Computed values

## TaSiC2 (R3m), (11-20) surface, 4.8 Å film
LDA results
work function: 4.6 eV

## RuIr(11-20) (P-6m2), 8.1 Å thin film
LDA results
work function: 5.1 eV

## WMoSi4 (Cmmm), (010) surface, 7.8 Å film
GGA-PBEsol results
work function: 4.5 eV

## Zr4PtZn, thin (100)-oriented layer, ~11 Å slab cut parallel to {001} of the tetragonal parent structure, with Ti occupying the outermost Zr sites
GGA-PBEsol results
work function: 3.8 eV

## NiAgCu2 (P21/m), (010) surface, 6.6 Å film
r2SCAN+rVV10 results
work function: 4.4 eV

## AuPt, thin (110)-oriented layer, ~8 Å thick, outermost Au replaced by Al
GGA-PBEsol results
work function: 5.0 eV

## Au (Fm-3m), (111) surface, 9.5 Å film
GGA-PBEsol results
work function: 5.3 eV
experiment: work function 5.26 eV (fcc, single crystal, (111) face)

## GeS, Cl-for-S substitution (Cl_S) in a sheet, site fraction 1/16
GGA-PBEsol results
work function: 4.1 eV

## W4Mo, thin (100)-oriented layer, approximately 13 Å thick, {211} in cubic notation, with ruthenium replacing the outermost tungsten
GGA-PBE results
work function: 4.6 eV

## AgCuIn4(100) (I422), 6.9 Å thin film
GGA-PBE results
work function: 4.0 eV

## RhBi, thin (10-10)-oriented layer, ~7 Å thick, outermost Bi replaced by Zn
GGA-PBEsol results
work function: 4.8 eV

## NbAl(11-20) (P-6m2), 8.8 Å thin film
GGA-PBE results
work function: 3.8 eV

## CoAuSi2(100) (Pmn21), 3.5 Å thin film
vdW-DF-cx results
work function: 4.6 eV

## HfZrC2(10-10) (R-3m), 5.7 Å thin film
GGA-PBEsol results
work function: 4.0 eV

## Pt3Ge2(100) (Cmcm), 5.3 Å thin film
optB88-vdW results
work function: 5.3 eV

## NbRh, (110) film, about 8 Å thick, with Cu for the outermost Rh
LDA results
work function: 4.3 eV

## HfNi4As2(001) (P42/mnm), 9.4 Å thin film
GGA-PBE results
work function: 4.5 eV

## Hf3Ge2(100) (P4/mbm), 14.2 Å thin film
r²SCAN results
work function: 3.9 eV

## B20 RhGe (P213), (001) surface, 4.8 Å film
r²SCAN results
work function: 4.5 eV

## MoPBr (P63mc), atomically thin sheet, 3-layer-thick film
r2SCAN+rVV10 results
remark: doubtful
work function: 3.4 eV

## CoPd3Ni2(100) (C2/m), 12.8 Å thin film
LDA results
work function: 5.4 eV

## Hf4CN(010) (Cmmm), 3.8 Å thin film
GGA-PBE results
work function: 3.6 eV

## TiW3Al2C2(11-20) (P3m1), 6.0 Å thin film
GGA-PBEsol results
work function: 4.0 eV

## CoSi, (001) film, about 9 Å thick, with Ru for the outermost Co
LDA results
work function: 4.7 eV

## rock-salt HfN(001) (Fm-3m), 9.1 Å thin film
r²SCAN results
work function: 2.3 eV
experiment: HfN (Fm-3m): work function 3.7 eV

## AlB2-type TiB2(11-20) (P6/mmm), 6.0 Å thin film
GGA-PBEsol results
work function: 4.7 eV
experiment: TiB2 (P6/mmm): work function 3.95 eV (probably effective work function, thermionic emission)

## NiCdSn2(10-10) (P-3m1), 3.7 Å thin film
GGA-PBEsol results
work function: 4.4 eV

## ZrTiN2(110) (P4/mmm), 8.9 Å thin film
GGA-PBEsol results
work function: 2.2 eV

## corundum-type Ti2O3(0001), 4.7 Å thin film
LDA results
work function: 3.6 eV
experiment: Ti2O3 (R-3c): work function 3.9 eV (single crystal, (10-12) face, UHV cleaved)

## chalcopyrite-type ZnSnSb2(110), 6.6 Å thin film
AM05 results
work function: 4.5 eV

## Pt2SSe2Te (P3m1), atomically thin sheet, 3-layer-thick film
MS2 results
remark: doubtful
work function: 4.8 eV

## L12-ordered Au3Cu(111), 6.9 Å thin film
PBE+D3 results
remark: doubtful: the k-mesh, or the interpolation on it, may be too coarse
work function: 5.1 eV